Calculated properties

When an isolated system of one neutral nitrogen atom and one neutral xenon atom (ΔE = E_pair − ΣE_atom, lowest electronic state identified) is calculated with scalar-relativistic Hartree-Fock (remark: not checked against measurements), the interaction energy (0.5 Å apart) is 798.0 eV, the interaction energy (0.6 Å apart) is 459.6 eV, the interaction energy (0.7 Å apart) is 282.1 eV, the interaction energy (0.8 Å apart) is 182.3 eV, the interaction energy (0.9 Å apart) is 120.8 eV and the interaction energy (1 Å apart) is 78.60 eV. We ran scalar-relativistic LDA on an isolated system of one neutral palladium atom and one neutral rhenium atom (ΔE = E_pair − ΣE_atom, lowest electronic state identified) (remark: not checked against measurements; lacks spin-orbit coupling, which matters here) and found that its interaction energy (1.1 Å apart) is 145.3 eV, its interaction energy (1.2 Å apart) is 88.02 eV, its interaction energy (1.3 Å apart) is 52.83 eV, its interaction energy (1.4 Å apart) is 31.17 eV, its interaction energy (1.5 Å apart) is 17.93 eV and its interaction energy (1.6 Å apart) is 9.913 eV. We ran scalar-relativistic PBE0 on an isolated system of one neutral scandium atom and one neutral niobium atom (ΔE = E_pair − ΣE_atom, lowest electronic state identified) (remark: not checked against measurements) and found that its interaction energy (0.25 Å apart) is 9063.5 eV, its interaction energy (0.3 Å apart) is 6004.5 eV, its interaction energy (0.35 Å apart) is 4116.0 eV, its interaction energy (0.4 Å apart) is 2839.4 eV, its interaction energy (0.45 Å apart) is 2031.2 eV and its interaction energy (0.5 Å apart) is 1497.1 eV. When an isolated system of one neutral fluorine atom and one neutral tellurium atom (ΔE = E_pair − ΣE_atom, lowest electronic state identified) is calculated with scalar-relativistic PBE0 (remark: not checked against measurements), the interaction energy (1.8 Å apart) is -3.394 eV. We ran scalar-relativistic MP2 on an isolated system of one neutral nitrogen atom and one neutral lanthanum atom (ΔE = E_pair − ΣE_atom, lowest electronic state identified) (remark: not checked against measurements) and found that its interaction energy (1.1 Å apart) is 31.88 eV, its interaction energy (1.2 Å apart) is 15.40 eV, its interaction energy (1.3 Å apart) is 5.592 eV, its interaction energy (1.4 Å apart) is -0.135 eV and its interaction energy (1.5 Å apart) is -3.403 eV. We ran scalar-relativistic Hartree-Fock on an isolated system of one neutral manganese atom and one neutral silver atom (ΔE = E_pair − ΣE_atom, lowest electronic state identified) (remark: not checked against measurements) and found that its interaction energy (0.6 Å apart) is 1030.9 eV, its interaction energy (0.7 Å apart) is 570.7 eV, its interaction energy (0.8 Å apart) is 335.3 eV, its interaction energy (0.9 Å apart) is 207.6 eV, its interaction energy (1 Å apart) is 133.8 eV and its interaction energy (1.1 Å apart) is 89.53 eV. We ran scalar-relativistic MP2 on an isolated pair of neutral Cl and Cs atoms (lowest electronic state found, relative to the separate atoms) (remark: not checked against measurements) and found that its interaction energy (0.9 Å apart) is 259.7 eV, its interaction energy (1 Å apart) is 179.7 eV, its interaction energy (1.1 Å apart) is 125.0 eV, its interaction energy (1.2 Å apart) is 86.44 eV, its interaction energy (1.3 Å apart) is 58.76 eV and its interaction energy (1.4 Å apart) is 39.93 eV. When an isolated system of one neutral silver atom and one neutral thallium atom (ΔE = E_pair − ΣE_atom, lowest electronic state identified) is calculated with scalar-relativistic MP2 (remark: not checked against measurements), the interaction energy (0.9 Å apart) is 503.5 eV, the interaction energy (1 Å apart) is 322.3 eV and the interaction energy (1.1 Å apart) is 208.9 eV. We ran scalar-relativistic CCSD(T) on an isolated system of one neutral vanadium atom and one neutral krypton atom (ΔE = E_pair − ΣE_atom, lowest electronic state identified) (remark: not checked against measurements; less sure, as one determinant describes the pair poorly) and found that its interaction energy (1.5 Å apart) is 18.19 eV. We ran scalar-relativistic PBE0 on an isolated system of one neutral germanium atom and one neutral selenium atom (ΔE = E_pair − ΣE_atom, lowest electronic state identified) (remark: not checked against measurements) and found that its interaction energy (0.6 Å apart) is 972.0 eV, its interaction energy (0.7 Å apart) is 554.0 eV, its interaction energy (0.8 Å apart) is 313.5 eV, its interaction energy (0.9 Å apart) is 186.0 eV, its interaction energy (1 Å apart) is 114.8 eV and its interaction energy (1.1 Å apart) is 72.34 eV. We ran scalar-relativistic ωB97M-V on an isolated pair of neutral Ar and Fe atoms (lowest electronic state found, relative to the separate atoms) (remark: not checked against measurements) and found that its interaction energy (0.2 Å apart) is 8921.2 eV, its interaction energy (0.25 Å apart) is 5583.8 eV, its interaction energy (0.3 Å apart) is 3648.8 eV, its interaction energy (0.35 Å apart) is 2453.9 eV, its interaction energy (0.4 Å apart) is 1702.9 eV and its interaction energy (0.45 Å apart) is 1224.3 eV. We ran scalar-relativistic ωB97M-V on an isolated system of one neutral chromium atom and one neutral cobalt atom (ΔE = E_pair − ΣE_atom, lowest electronic state identified) (remark: not checked against measurements) and found that its interaction energy (1.8 Å apart) is 1.034 eV and its interaction energy (2 Å apart) is -0.177 eV. We ran scalar-relativistic ωB97M-V on an isolated pair of neutral Ne and W atoms (lowest electronic state found, relative to the separate atoms) (remark: not checked against measurements; lacks spin-orbit coupling, which matters here) and found that its interaction energy (2.4 Å apart) is 0.466 eV, its interaction energy (2.6 Å apart) is 0.291 eV, its interaction energy (2.8 Å apart) is 0.178 eV and its interaction energy (3 Å apart) is 0.110 eV. When an isolated pair of neutral Br and Ir atoms (lowest electronic state found, relative to the separate atoms) is calculated with scalar-relativistic MP2 (remark: not checked against measurements; lacks spin-orbit coupling, which matters here), the interaction energy (1.1 Å apart) is 133.7 eV, the interaction energy (1.2 Å apart) is 82.38 eV, the interaction energy (1.3 Å apart) is 50.34 eV, the interaction energy (1.4 Å apart) is 30.09 eV, the interaction energy (1.5 Å apart) is 17.20 eV and the interaction energy (1.6 Å apart) is 9.012 eV. When an isolated system of one neutral manganese atom and one neutral molybdenum atom (ΔE = E_pair − ΣE_atom, lowest electronic state identified) is calculated with scalar-relativistic LDA (remark: not checked against measurements), the interaction energy (0.6 Å apart) is 953.1 eV, the interaction energy (0.7 Å apart) is 520.2 eV, the interaction energy (0.8 Å apart) is 284.8 eV, the interaction energy (0.9 Å apart) is 159.9 eV, the interaction energy (1 Å apart) is 90.85 eV and the interaction energy (1.1 Å apart) is 50.92 eV. We ran scalar-relativistic r²SCAN on an isolated system of one neutral germanium atom and one neutral iridium atom (ΔE = E_pair − ΣE_atom, lowest electronic state identified) (remark: not checked against measurements) and found that its interaction energy (0.8 Å apart) is 493.9 eV and its interaction energy (0.9 Å apart) is 300.7 eV. When an isolated system of one neutral hydrogen atom and one neutral helium atom (ΔE = E_pair − ΣE_atom, lowest electronic state identified) is calculated with scalar-relativistic CCSD(T) (remark: not checked against measurements), the interaction energy (2 Å apart) is 0.092 eV and the interaction energy (2.2 Å apart) is 0.045 eV. We ran scalar-relativistic r²SCAN on the Si–Si pair (neutral atoms, isolated) (ΔE = E_pair − ΣE_atom, lowest electronic state identified) (remark: not checked against measurements) and found that its interaction energy (1.5 Å apart) is 4.537 eV, its interaction energy (1.6 Å apart) is 1.625 eV, its interaction energy (1.8 Å apart) is -1.661 eV and its interaction energy (2 Å apart) is -3.093 eV. When an isolated pair of neutral K and Tl atoms (lowest electronic state found, relative to the separate atoms) is calculated with scalar-relativistic r²SCAN (remark: not checked against measurements; lacks spin-orbit coupling, which matters here), the interaction energy (2.8 Å apart) is -0.129 eV and the interaction energy (3 Å apart) is -0.417 eV. When an isolated system of one neutral ruthenium atom and one neutral cesium atom (ΔE = E_pair − ΣE_atom, lowest electronic state identified) is calculated with scalar-relativistic MP2 (remark: not checked against measurements), the interaction energy (1.4 Å apart) is 45.48 eV, the interaction energy (1.5 Å apart) is 28.57 eV, the interaction energy (1.6 Å apart) is 17.19 eV, the interaction energy (1.8 Å apart) is 4.940 eV, the interaction energy (2 Å apart) is 0.531 eV and the interaction energy (2.2 Å apart) is -1.386 eV. When an isolated pair of neutral Ga and Rb atoms (lowest electronic state found, relative to the separate atoms) is calculated with scalar-relativistic LDA (remark: not checked against measurements), the interaction energy (1.2 Å apart) is 59.10 eV, the interaction energy (1.3 Å apart) is 40.09 eV, the interaction energy (1.4 Å apart) is 27.39 eV, the interaction energy (1.5 Å apart) is 18.86 eV, the interaction energy (1.6 Å apart) is 13.09 eV and the interaction energy (1.8 Å apart) is 6.366 eV. We ran scalar-relativistic Hartree-Fock on an isolated pair of neutral S and Br atoms (lowest electronic state found, relative to the separate atoms) (remark: not checked against measurements) and found that its interaction energy (0.2 Å apart) is 10472.2 eV, its interaction energy (0.25 Å apart) is 6445.3 eV, its interaction energy (0.3 Å apart) is 4182.2 eV, its interaction energy (0.35 Å apart) is 2859.9 eV, its interaction energy (0.4 Å apart) is 2051.0 eV and its interaction energy (0.45 Å apart) is 1521.8 eV. We ran scalar-relativistic PBE0 on an isolated system of one neutral argon atom and one neutral antimony atom (ΔE = E_pair − ΣE_atom, lowest electronic state identified) (remark: not checked against measurements) and found that its interaction energy (0.25 Å apart) is 9553.5 eV, its interaction energy (0.3 Å apart) is 6364.4 eV, its interaction energy (0.35 Å apart) is 4300.2 eV, its interaction energy (0.4 Å apart) is 3022.4 eV, its interaction energy (0.45 Å apart) is 2198.5 eV and its interaction energy (0.5 Å apart) is 1647.6 eV. When an isolated pair of neutral Cl and As atoms (lowest electronic state found, relative to the separate atoms) is calculated with scalar-relativistic PBE0 (remark: not checked against measurements), the interaction energy (1.1 Å apart) is 62.87 eV, the interaction energy (1.2 Å apart) is 39.89 eV, the interaction energy (1.3 Å apart) is 24.33 eV, the interaction energy (1.4 Å apart) is 13.98 eV, the interaction energy (1.5 Å apart) is 7.218 eV and the interaction energy (1.6 Å apart) is 2.866 eV. We ran scalar-relativistic CCSD(T) on an isolated pair of neutral Y and W atoms (lowest electronic state found, relative to the separate atoms) (remark: not checked against measurements) and found that its interaction energy (0.6 Å apart) is 1747.1 eV, its interaction energy (0.7 Å apart) is 993.6 eV, its interaction energy (0.8 Å apart) is 594.1 eV, its interaction energy (0.9 Å apart) is 362.1 eV and its interaction energy (1 Å apart) is 223.0 eV. We ran scalar-relativistic PBE0 on an isolated pair of neutral Ca and Cr atoms (lowest electronic state found, relative to the separate atoms) (remark: not checked against measurements) and found that its interaction energy (0.5 Å apart) is 936.9 eV, its interaction energy (0.6 Å apart) is 536.8 eV, its interaction energy (0.7 Å apart) is 295.7 eV, its interaction energy (0.8 Å apart) is 172.1 eV, its interaction energy (0.9 Å apart) is 109.9 eV and its interaction energy (1 Å apart) is 70.66 eV. When an isolated system of one neutral beryllium atom and one neutral arsenic atom (ΔE = E_pair − ΣE_atom, lowest electronic state identified) is calculated with scalar-relativistic Hartree-Fock (remark: not checked against measurements), the interaction energy (0.8 Å apart) is 67.21 eV, the interaction energy (0.9 Å apart) is 44.81 eV, the interaction energy (1 Å apart) is 30.79 eV, the interaction energy (1.1 Å apart) is 21.35 eV, the interaction energy (1.2 Å apart) is 14.70 eV and the interaction energy (1.3 Å apart) is 10.05 eV. We ran scalar-relativistic ωB97M-V on an isolated system of one neutral vanadium atom and one neutral tantalum atom (ΔE = E_pair − ΣE_atom, lowest electronic state identified) (remark: not checked against measurements; lacks spin-orbit coupling, which matters here) and found that its interaction energy (1.6 Å apart) is 2.464 eV, its interaction energy (1.8 Å apart) is -0.565 eV and its interaction energy (2 Å apart) is -1.099 eV. We ran scalar-relativistic ωB97M-V on an isolated system of one neutral nickel atom and one neutral lutetium atom (ΔE = E_pair − ΣE_atom, lowest electronic state identified) (remark: not checked against measurements) and found that its interaction energy (0.7 Å apart) is 688.1 eV, its interaction energy (0.8 Å apart) is 380.3 eV, its interaction energy (0.9 Å apart) is 217.8 eV, its interaction energy (1 Å apart) is 128.4 eV, its interaction energy (1.1 Å apart) is 76.60 eV and its interaction energy (1.2 Å apart) is 45.51 eV. We ran scalar-relativistic ωB97M-V on an isolated system of one neutral zirconium atom and one neutral ruthenium atom (ΔE = E_pair − ΣE_atom, lowest electronic state identified) (remark: not checked against measurements) and found that its interaction energy (0.7 Å apart) is 858.8 eV, its interaction energy (0.8 Å apart) is 514.5 eV, its interaction energy (0.9 Å apart) is 302.8 eV, its interaction energy (1 Å apart) is 177.8 eV, its interaction energy (1.1 Å apart) is 104.4 eV and its interaction energy (1.2 Å apart) is 60.34 eV. We ran scalar-relativistic r²SCAN on an isolated system of one neutral ruthenium atom and one neutral rhenium atom (ΔE = E_pair − ΣE_atom, lowest electronic state identified) (remark: not checked against measurements; lacks spin-orbit coupling, which matters here) and found that its interaction energy (1.8 Å apart) is -1.586 eV and its interaction energy (2 Å apart) is -2.873 eV. When an isolated system of one neutral beryllium atom and one neutral carbon atom (ΔE = E_pair − ΣE_atom, lowest electronic state identified) is calculated with scalar-relativistic ωB97M-V (remark: not checked against measurements), the interaction energy (0.25 Å apart) is 425.5 eV, the interaction energy (0.3 Å apart) is 283.9 eV, the interaction energy (0.35 Å apart) is 196.0 eV, the interaction energy (0.4 Å apart) is 139.8 eV, the interaction energy (0.45 Å apart) is 102.8 eV and the interaction energy (0.5 Å apart) is 77.85 eV.